Computed values

Compound  Symmetry  Method  DOS within ~0.4 eV of EF [states/eV per atom]
CaNbO3  Imma  TM  0.342